Task: estimate the HSE06 result for Ag3B7O13Cl in F-43c.
Answer: cell volume per atom 9.7 Å³ per atom